First-principles data

Boltzmann transport at a constant relaxation time (r²SCAN's bands fitted to HSE06's, with spin-orbit coupling) run on BiSb3Te6 in Pm, temperature: 300, bands: hse06, doping: 19 finished: CRTA Seebeck coefficient α at 300 K for 10¹⁹ cm⁻³ electron doping = -178 uV/K, transport effective mass at an electron density of 10¹⁹ cm⁻³ and 300 K = 0.16 mₑ, Fermi surface complexity factor at an electron concentration of 10¹⁹ cm⁻³ and 300 K = 3.5, peak thermoelectric power factor (PF) for electrons at 300 K with a constant relaxation time of 10 fs = 6.1 μW/(cm K²), (S²σ)_max for electron doping along the highest-PF axis (CRTA, τ = 10 fs, T = 300 K) = 8.7 μW/(cm K²), thermoelectric power factor (PF) anisotropy ratio, best/worst axis, with electron doping optimized for the best axis (T = 300 K) = 9.9